Simulation summary

crystal  case  theory  remark  result
0.5 ML O(3-fold hollow)/W(110)-(2×1)  C atom (in C6H14N; bonded to H, N and 2 C; C-N 1.51 Å, C-C 1.53 Å) of the adsorbed product of the step SiH3(NiPr2) → SiH3* + NiPr2*, adsorbed at an areal density of 0.88/nm²  PBEsol ΔSCF on r²SCAN+rVV10 geometries  not checked against measurements; the product may have lower forms  core-level C 1s binding-energy shift (relative to C bonded to H, N and 2 C in gaseous SiH3(NiPr2), after adding the adsorbate-free surface's work function) -1.25 eV
bare Rh(111) slab  C atom (in C4H10NSi; bonded to 2 H, N and C; one of 2 alike) of reacted SiH3(NEt2) (split into C4H10NSi (on Rh) and 3 × H (on Rh)), adsorbed at an areal density of 1.01/nm²  r²SCAN ΔSCF on r²SCAN+rVV10 geometries  not checked against measurements; other products may be lower; the hole is probably overscreened in this small cell  core-level C 1s binding-energy shift (relative to C bonded to 2 H, N and C in gaseous SiH3(NEt2), after adding the adsorbate-free surface's work function) -0.62 eV; final-state (screening) part of the C 1s shift (relative to C bonded to 2 H, N and C in gaseous SiH3(NEt2), after adding the adsorbate-free surface's work function) -1.67 eV
silanol-terminated SiO<sub>2</sub> (α-cristobalite, (101) face) with 4.9 single ≡Si–OH sites per nm²  C atom (in C6H20HfN3O3Sn; bonded to 3 H and N; C-N 1.45 Å; one of 4 alike) of the adsorbed product of the step Sn-O-H* + Hf(NMe2)4 → Sn-O-Hf(NMe2)3* + HNMe2 (earlier: SnCl4 binds at O-H and loses Cl as HCl, then H2O replaces the grafted group's Cl with OH, releasing HCl (three times)), adsorbed at an areal density of 0.61/nm²  PBEsol ΔSCF on r²SCAN+rVV10 geometries  not checked against measurements; the product may have lower forms  core-level C 1s binding-energy shift (relative to C bonded to 3 H and N in gaseous Hf(NMe2)4, a mean over 8 such atoms) 0.15 eV
bare Al(111) slab  C atom (bonded to 2 F, and to 2 Al of the surface) of intact adsorbed CF2, adsorbed at an areal density of 0.91/nm²  PBEsol ΔSCF on r²SCAN+rVV10 geometries  not checked against measurements; at best metastable, as a reacted form is lower  core-level C 1s binding-energy shift (relative to C bonded to 2 F in gaseous CF2, after adding the adsorbate-free surface's work function) -7.74 eV
bare Cu(111) slab  C atom (bonded to H, 2 C and Sc, and to Cu of the surface) of intact adsorbed ScCp3, adsorbed at an areal density of 1.14/nm²  r²SCAN ΔSCF on r²SCAN+rVV10 geometries  not checked against measurements; partly dissociated, with a bond stretched by over 18%  core-level C 1s binding-energy shift (relative to C bonded to H, 2 C and Sc in gaseous ScCp3, after adding the adsorbate-free surface's work function) -0.61 eV; initial-state part of the C 1s shift (relative to C bonded to H, 2 C and Sc in gaseous ScCp3, after adding the adsorbate-free surface's work function) 1.94 eV; final-state (screening) part of the C 1s shift (relative to C bonded to H, 2 C and Sc in gaseous ScCp3, after adding the adsorbate-free surface's work function) -2.55 eV
0.5 ML O(3-fold hollow)/Mo(110)-(2×1)  C atom (bonded to 3 H and C; one of 3 alike) of intact adsorbed tBuCOOH, adsorbed at an areal density of 0.89/nm²  r²SCAN ΔSCF on r²SCAN+rVV10 geometries  not checked against measurements; the hole is probably overscreened in this small cell; a charge-transfer final state, so the main line may lie higher  core-level C 1s binding-energy shift (relative to C bonded to 3 H and C in gaseous tBuCOOH, a mean over 3 such atoms, after adding the adsorbate-free surface's work function) 0.11 eV; final-state (screening) part of the C 1s shift (relative to C bonded to 3 H and C in gaseous tBuCOOH, a mean over 3 such atoms, after adding the adsorbate-free surface's work function) -0.88 eV
bare (0001)-oriented β-Si<sub>3</sub>N<sub>4</sub> surface  C atom (in C12H9Co2O6; bonded to 3 H and C; one of 3 alike) of reacted dicobalt hexacarbonyl tert-butylacetylene (split into C12H9Co2O6 (on N and Si) and H (on N)), adsorbed at an areal density of 0.67/nm²  r²SCAN ΔSCF on r²SCAN+rVV10 geometries  not checked against measurements; the surface is metastable, as it has a lower form; other products may be lower  core-level C 1s binding-energy shift (relative to C bonded to 3 H and C in gaseous CCTBA) -0.61 eV; initial-state part of the C 1s shift (relative to C bonded to 3 H and C in gaseous CCTBA) 0.26 eV; final-state (screening) part of the C 1s shift (relative to C bonded to 3 H and C in gaseous CCTBA) -0.87 eV
hydroxylated hexagonal La2O3(0001), with 10.0 OH per nm²  C atom (in C4H10Al; bonded to 3 H and C; one of 2 alike) of the adsorbed product of the step O-H* + AlEt3 → O-AlEt2* + C2H6, coverage 0.83 per nm²  HSE06 ΔSCF on r²SCAN+rVV10 geometries  not checked against measurements; one of several forms of this termination; the surface is metastable, as it has a lower form; the product may have lower forms; a little less sure, as it converged slowly  core-level C 1s binding-energy shift (relative to C bonded to 3 H and C in gaseous AlEt3) -1.54 eV
gaseous tetrakis(isocyanato)silane (Si(NCO)4)  C atom (bonded to O and N; one of 4 alike), free gas-phase molecule  all-electron r²SCAN ΔSCF on r²SCAN+rVV10 geometries  -  core-level C 1s binding-energy shift (relative to C bonded to 4 H in gaseous CH4) 4.75 eV
bare Ir(111) slab  C atom (in C4H12N2Si; bonded to 3 H and N; one of 4 alike) of reacted SiH2(NMe2)2 (split into C4H12N2Si (on Ir) and 2 × H (on Ir)), adsorbed at an areal density of 0.98/nm²  RPBE ΔSCF on r²SCAN+rVV10 geometries  not checked against measurements; other products may be lower; the hole is probably overscreened in this small cell; a charge-transfer final state, so the main line may lie higher  core-level C 1s binding-energy shift (relative to C bonded to 3 H and N in gaseous SiH2(NMe2)2, after adding the adsorbate-free surface's work function) -0.09 eV
bare Pt(111)  C atom (in CO; bonded to O, and to 3 Pt of the surface) of the adsorbed product of the step Ni(CO)4 → Ni(CO)3* + CO*, coverage 0.94 per nm²  r²SCAN ΔSCF on r²SCAN+rVV10 geometries  not checked against measurements; the program warned about the relaxation's electronic state; the product may have lower forms  core-level C 1s binding-energy shift (relative to C bonded to O and Ni in gaseous Ni(CO)4, after adding the adsorbate-free surface's work function) -2.47 eV; initial-state part of the C 1s shift (relative to C bonded to O and Ni in gaseous Ni(CO)4, after adding the adsorbate-free surface's work function) 0.83 eV; final-state (screening) part of the C 1s shift (relative to C bonded to O and Ni in gaseous Ni(CO)4, after adding the adsorbate-free surface's work function) -3.30 eV
OH-covered β-Ga<sub>2</sub>O<sub>3</sub>(010) (terminal hydroxyl density 5.8 nm⁻², bridging hydroxyl density 5.8 nm⁻²)  C atom (in C4H10AlO; bonded to H, O and 2 C) of the adsorbed product of the step O-H* + AlMe2(OiPr) → O-AlMe(OiPr)* + CH4, adsorbed at an areal density of 0.73/nm²  r²SCAN ΔSCF on r²SCAN+rVV10 geometries  not checked against measurements; the product may have lower forms  core-level C 1s binding-energy shift (relative to C bonded to H, O and 2 C in gaseous AlMe2(OiPr)) -0.51 eV; initial-state part of the C 1s shift (relative to C bonded to H, O and 2 C in gaseous AlMe2(OiPr)) 0.60 eV; final-state (screening) part of the C 1s shift (relative to C bonded to H, O and 2 C in gaseous AlMe2(OiPr)) -1.11 eV